DFT-r2SCAN gives an O atom (bonded to 2 In, 1 Ga and 1 Zn; 3.92 Å from the defect) at interstitial H (charge -1; as a hydroxyl; nearest metals Ga at 2.2 Å, Ga at 2.3 Å, Ga at 2.6 Å, Zn at 2.7 Å and Ga at 2.8 Å) in a-InGaZnO4 model prepared by cooling at 270 K/ps (remark: not checked against measurements; a learned potential made the glass; metals trap two of the electrons, and in HSE06 such forms are almost never as stable as charge +1; includes a lasting rearrangement of the glass; without the cell's charged background, about 0.2 eV higher per unit of positive charge; with the core hole its sign may differ) an initial-state O 1s binding-energy shift (relative to its element's mean in the defect-free film) of 0.06 eV and an initial-state O 1s binding-energy shift (relative to the same atom without the defect) of 0.11 eV.